With PBE, we obtain for HfZr4C2N3 [R3m] (external pressure of 8 GPa) (remark: doubtful) an electronic DOS in a window of about ±0.2 eV centered on the Fermi energy of 0.232 states/eV per atom.